- 4H-SiC (P63mc), Al on Si's site next to vanadium (V, which isn't a vacancy) on Si's site, 4H polytype, charge -1, spin 1/2, on the hexagonal site of Si and the quasi-cubic site of Si, about Cs symmetry, nucleus: Si with 4 C at 1.86 to 1.89 Å, 3.1 Å from the atom with the most spin, mean of 4 alike: DD-PBE0 on HSE06 geometries (remark: the isotropic part lacks core polarization) isotropic ²⁹Si hyperfine parameter A_iso -28.9 MHz, axial component b of the ²⁹Si hyperfine tensor (A∥ = a + 2b) -1.59 MHz